DFT results

C in Fd$\bar{3}$m, cubic, substitutional Rh dopant, +1 charge state, 1 × 10²⁰ defects per cm³, excluding phonon scattering by free carriers by HSE06 (partly with r2SCAN force constants) + T-matrix and Boltzmann transport (remark: the same calculation in r2SCAN missed its lab check on dopants that give free carriers; from a small supercell, whose images affect the defect strongly) → κ$_{lat}$ at 300 K with boundary scattering (L = 20 nm) 65.5 W m-1 K-1, κ$_{lat}$ at 300 K with boundary scattering (L = 100 nm) 185 W m-1 K-1, κ$_{lat}$ at 300 K with boundary scattering (L = 1000 nm) 369 W m-1 K-1
beta-Ga$_2$O$_3$, substitutional Na on the Ga site, Ga(oct) site, q = -2, N$_{def}$ = 1×10²⁶ m⁻³, no scattering by free electrons or holes, cell edges a > c > b by PBEsol (partly with r2SCAN force constants) + T-matrix and Boltzmann transport (remark: the same calculation in r2SCAN missed its lab check on dopants that give free carriers; the defect's scattering is probably a little low) → κ$_L$ along a at 300 K 11.4 W m-1 K-1, b-axis lattice thermal conductivity κ$_{lat}$ at 300 K 18.4 W m-1 K-1, phonon thermal conductivity normal to the (001) plane at 300 K 15.1 W m-1 K-1
4H-SiC in P63mc, Zr on C's site, 4H polytype, quasi-cubic (k) C site, charge +1, 1 unpaired electron, Zr relaxed off the site, no free-carrier scattering, 1e20 defects/cm³, averaged over directions by PBEsol (partly with r2SCAN force constants) + T-matrix and Boltzmann transport (remark: the same calculation in r2SCAN missed its lab check on dopants that give free carriers; the defect's scattering is probably a little low; leaves out scattering by the defect's spin or reorientation; from a small supercell, whose images affect the defect strongly) → κ$_{lat}$ at 300 K with boundary scattering (L = 20 nm) 19.1 W m-1 K-1, κ$_{lat}$ at 300 K with boundary scattering (L = 100 nm) 33.3 W m-1 K-1, κ$_{lat}$ at 300 K with boundary scattering (L = 1000 nm) 52.9 W m-1 K-1
ZnInGaO4 in R3m, Au on In's site, ordered model, charge +2, no free-carrier scattering, 1e20 defects/cm³ by HSE06 (partly with r2SCAN force constants) + T-matrix and Boltzmann transport (remark: the same calculation in r2SCAN missed its lab check on dopants that give free carriers; the defect's scattering is probably a little low; the change in the bonds probably reaches beyond the atoms calculated; the real, disordered material conducts heat much less well) → κ$_L$ (⊥ c, 300 K) 23.3 W m-1 K-1, lattice contribution to the thermal conductivity in the c direction at 300 K 17.1 W m-1 K-1
alpha-Al$_2$O$_3$, substitutional Sc on the Al site, isotropic average, with 1e20 neutral defects per cm³ by HSE06 (partly with r2SCAN force constants) + T-matrix and Boltzmann transport (remark: the same calculation in r2SCAN missed its lab check) → κ$_{lat}$ at 300 K with boundary scattering (L = 20 nm) 11.7 W m-1 K-1, κ$_{lat}$ at 300 K with boundary scattering (L = 100 nm) 19.0 W m-1 K-1, κ$_{lat}$ at 300 K with boundary scattering (L = 1000 nm) 27.9 W m-1 K-1
BN in F-43m, Ti on B's site, charge +1, no free-carrier scattering by r2SCAN + T-matrix and Boltzmann transport (remark: this method missed its lab check on dopants that give free carriers; the defect's scattering is probably a little low) → phonon thermal conductivity at 300 K and a defect density of 1 × 10¹⁷ cm⁻³ 810 W m-1 K-1, k$_L$ (300 K, defect conc. 1e18 cm⁻³) 780 W m-1 K-1, phonon thermal conductivity at 300 K and a defect density of 1 × 10¹⁹ cm⁻³ 635 W m-1 K-1, κ$_{ph}$ (T = 300 K, N$_{def}$ = 1 × 10²⁰ cm⁻³) 323 W m-1 K-1, k$_L$ (300 K, defect conc. 1e21 cm⁻³) 100 W m-1 K-1
monoclinic O$_2$Zr in P2$_1$/c, monoclinic, O vacancy, three-coordinate oxygen site, charge state +2, defect density 1 × 10^20 cm^-3, without electron-phonon scattering, orientationally averaged by HSE06 (partly with r2SCAN force constants) + T-matrix and Boltzmann transport (remark: the same calculation in r2SCAN missed its lab check on dopants that give free carriers; the defect's scattering is probably a little low; the host's anharmonic force constants fit less well than usual; a lower structure may have been missed; this charge state may not be the stable one) → κ$_{lat}$ at 300 K with boundary scattering (L = 20 nm) 4.49 W m-1 K-1, κ$_{lat}$ at 300 K with boundary scattering (L = 100 nm) 6.50 W m-1 K-1, κ$_{lat}$ at 300 K with boundary scattering (L = 1000 nm) 8.68 W m-1 K-1
wurtzite AlN in P63mc, Pb on Al's site, charge +1, no free-carrier scattering, 1e20 defects/cm³ by PBEsol (partly with r2SCAN force constants) + T-matrix and Boltzmann transport (remark: the same calculation in r2SCAN missed its lab check on dopants that give free carriers; the defect's scattering is probably a little low; from a small supercell, whose images affect the defect strongly) → κ$_L$ (⊥ c, 300 K) 105 W m-1 K-1, lattice contribution to the thermal conductivity in the c direction at 300 K 111 W m-1 K-1
AsGa, substitutional O on the As site, -1 charge state, O displaced from the lattice site on relaxation, without phonon–carrier scattering by r2SCAN + T-matrix and Boltzmann transport (remark: this method missed its lab check on dopants that give free carriers; the defect's scattering is probably a little low; rough, as a distortion around the defect is nearly unstable) → phonon thermal conductivity at 300 K and a defect density of 1 × 10¹⁷ cm⁻³ 42.3 W m-1 K-1, k$_L$ (300 K, defect conc. 1e18 cm⁻³) 40.5 W m-1 K-1, phonon thermal conductivity at 300 K and a defect density of 1 × 10¹⁹ cm⁻³ 31.7 W m-1 K-1, κ$_{ph}$ (T = 300 K, N$_{def}$ = 1 × 10²⁰ cm⁻³) 14.4 W m-1 K-1, k$_L$ (300 K, defect conc. 1e21 cm⁻³) 3.88 W m-1 K-1
bixbyite In$_2$O$_3$, substitutional P on the In site, indium site of C2 point symmetry, charge q = +2, scattering from mobile carriers omitted by HSE06 (partly with r2SCAN force constants) + T-matrix and Boltzmann transport (remark: the same calculation in r2SCAN missed its lab check on dopants that give free carriers; the defect's scattering is probably a little low) → phonon thermal conductivity at 300 K and a defect density of 1 × 10¹⁷ cm⁻³ 12.7 W m-1 K-1, k$_L$ (300 K, defect conc. 1e18 cm⁻³) 12.6 W m-1 K-1, phonon thermal conductivity at 300 K and a defect density of 1 × 10¹⁹ cm⁻³ 11.7 W m-1 K-1, κ$_{ph}$ (T = 300 K, N$_{def}$ = 1 × 10²⁰ cm⁻³) 8.06 W m-1 K-1
zinc-blende GaP in F-43m, Zn on Ga's site, charge -1, no free-carrier scattering, 1e20 defects/cm³ by r2SCAN + T-matrix and Boltzmann transport (remark: this method missed its lab check on dopants that give free carriers) → lattice thermal conductivity at 300 K with defect scattering from the mass difference only 103 W m-1 K-1
zinc-blende AsB, substitutional N on the As site, charge q = 0, n$_{def}$ = 1×10²⁰ cm⁻³ by PBEsol (partly with r2SCAN force constants) + T-matrix and Boltzmann transport (remark: the same calculation in r2SCAN missed its lab check) → κ$_{lat}$ at 300 K with boundary scattering (L = 20 nm) 19.0 W m-1 K-1, κ$_{lat}$ at 300 K with boundary scattering (L = 100 nm) 54.4 W m-1 K-1, κ$_{lat}$ at 300 K with boundary scattering (L = 1000 nm) 127 W m-1 K-1
AlAs, Mg interstitial defect, +2 charge state, 1 × 10²⁰ defects per cm³, excluding phonon scattering by free carriers by HSE06 (partly with r2SCAN force constants) + T-matrix and Boltzmann transport (remark: the same calculation in r2SCAN missed its lab check on dopants that give free carriers; the defect's scattering is probably a little low) → κ$_{lat}$ at 300 K with boundary scattering (L = 20 nm) 6.75 W m-1 K-1, κ$_{lat}$ at 300 K with boundary scattering (L = 100 nm) 15.2 W m-1 K-1, κ$_{lat}$ at 300 K with boundary scattering (L = 1000 nm) 33.2 W m-1 K-1
zinc-blende BP in F$\bar{4}$3m, cubic, substitutional Y on the B site, neutral charge state, relaxed off-site Y, defect density 1e20 cm^-3 by PBEsol (partly with r2SCAN force constants) + T-matrix and Boltzmann transport (remark: the same calculation in r2SCAN missed its lab check; may not be converged in the phonon mesh; from a small supercell, whose images affect the defect strongly) → κ$_{lat}$ at 300 K with boundary scattering (L = 20 nm) 23.3 W m-1 K-1, κ$_{lat}$ at 300 K with boundary scattering (L = 100 nm) 45.4 W m-1 K-1, κ$_{lat}$ at 300 K with boundary scattering (L = 1000 nm) 66.2 W m-1 K-1
rutile O$_2$Sn in P4$_2$/mnm, tetragonal, substitutional Er on the Sn site, -1 charge state, 1 × 10²⁰ defects per cm³, excluding phonon scattering by free carriers by PBEsol (partly with r2SCAN force constants) + T-matrix and Boltzmann transport (remark: the same calculation in r2SCAN missed its lab check on dopants that give free carriers; the defect's scattering is probably a little low) → κ$_L$ (⊥ c, 300 K) 26.1 W m-1 K-1, lattice contribution to the thermal conductivity in the c direction at 300 K 37.1 W m-1 K-1
B3 AlP, substitutional Be on the Al site, -1 charge state, excluding phonon scattering by free carriers by r2SCAN + T-matrix and Boltzmann transport (remark: this method missed its lab check on dopants that give free carriers; the defect's scattering is probably a little low) → phonon thermal conductivity at 300 K and a defect density of 1 × 10¹⁷ cm⁻³ 106 W m-1 K-1, k$_L$ (300 K, defect conc. 1e18 cm⁻³) 105 W m-1 K-1, phonon thermal conductivity at 300 K and a defect density of 1 × 10¹⁹ cm⁻³ 102 W m-1 K-1, κ$_{ph}$ (T = 300 K, N$_{def}$ = 1 × 10²⁰ cm⁻³) 82.6 W m-1 K-1, k$_L$ (300 K, defect conc. 1e21 cm⁻³) 45.0 W m-1 K-1